Simulation summary

* WF$_6$ on clean Ge(111)-(2×2) with adatoms and rest atoms, intact molecule, surface coverage 0.60 nm^-2: r2SCAN+rVV10 (remark: this method missed its lab check) adsorption energy (negative if bound) -0.64 eV
* hexafluorobutadiene adsorbed on bare MgO(100), intact molecule, surface coverage 0.71 nm^-2: RPBE-D3//r2SCAN+rVV10 (remark: not checked against measurements; at best metastable, as a reacted form is lower in r2SCAN+rVV10) adsorption energy (negative if bound) -0.53 eV
* C$_2$H$_4$ adsorbed on Si$_{0.5}$Ge$_{0.5}$(100) terminated by OH at every dimer Si and H at every dimer Ge, on alternating sides of the row, intact molecule, surface coverage 0.82 nm^-2: rev-vdW-DF2//r2SCAN+rVV10 (remark: not checked against measurements; one random arrangement of the alloy; at best metastable, as a reacted form is lower in r2SCAN+rVV10) adsorption energy (negative if bound) -0.31 eV
* acetic acid adsorbed on fluorinated monoclinic ZrO2(001), with 7.5 bridging F per nm², intact molecule, surface coverage 0.93 nm^-2: RPBE-D3//r2SCAN+rVV10 (remark: not checked against measurements) adsorption energy (negative if bound) -1.14 eV
* Sc(Me-amd)3 adsorbed on Al/Sc-terminated Al3Sc(111), Me-amd: N,N'-dimethylacetamidinate: RPBE//rev-vdW-DF2 (remark: the same calculation in rev-vdW-DF2 missed its lab check) adsorption energy E$_{ads}$ (negative = bound) 0.24 eV
* MoI$_4$ on silicon-terminated tetragonal MoSi$_2$(112) with a pre-existing CH$_3$ coverage of 6.5 per nm², surface cell area 1.24 nm²: rev-vdW-DF2 (remark: this method missed its lab check on clean surfaces; the surface itself rearranges; the layer has a lower arrangement that the search missed; may include a further rebuilding of the surface) adsorption energy E$_{ads}$ (negative = bound) -0.49 eV
* SiH2(NHtBu)2 adsorbed on bare rutile TiO2(110), intact molecule, surface coverage 0.65 nm^-2: ωB97M-V//r2SCAN+rVV10 (remark: not checked against measurements; depends on the slab's thickness; at best metastable, as a reacted form is lower in r2SCAN+rVV10) adsorption energy (negative if bound) -2.19 eV
* zinc adatom on zinc-precovered rhodium (111) (15.9 × 10¹⁴ preadsorbed atoms/cm²), surface cell area 1.01 nm²: r2SCAN+rVV10//rev-vdW-DF2 (remark: the same calculation in rev-vdW-DF2 missed its lab check on clean surfaces; the slab's lower magnetic state isn't used) adsorption energy E$_{ads}$ (negative = bound) -0.77 eV, weakening of adsorption relative to the clean surface (positive if weaker) 1.36 eV
* Ir(hfac)(CO)$_2$/Ir(100), hfac: hexafluoroacetylacetonate: r2SCAN+rVV10//rev-vdW-DF2 (remark: the same calculation in rev-vdW-DF2 missed its lab check) adsorption energy E$_{ads}$ (negative = bound) -4.24 eV, E$_f$ [Ir(s)/CH$_4$(g)/H$_2$O(g)/HF(g)/H$_2$(g) references] 11.28 eV
* RuO$_4$ adsorbed at the bare (110) facet of In$_{0.5}$Ga$_{0.5}$As, intact molecule, surface coverage 0.69 nm^-2: r2SCAN+rVV10 (remark: this method missed its lab check; the alloy is an ordered stand-in; a bond of the surface opens) adsorption energy (negative if bound) -2.97 eV
* CH$_3$CH$_2$OH on Ru(0001) with 1.9 chd nm⁻² preadsorbed, 1.59 nm² cell, chd: 1,3-cyclohexadiene: r2SCAN+rVV10//rev-vdW-DF2 (remark: the same calculation in rev-vdW-DF2 missed its lab check on clean surfaces) adsorption energy E$_{ads}$ (negative = bound) -0.67 eV
* HBr adsorbed on GaN(0001), with H on three in four of the top Ga atoms, coverage 0.95 per nm², intact: r2SCAN+rVV10 (remark: not checked against measurements; the slab has an unscreened polarization field; at best metastable, as a reacted form is lower in r2SCAN+rVV10) adsorption energy (negative if bound) -0.14 eV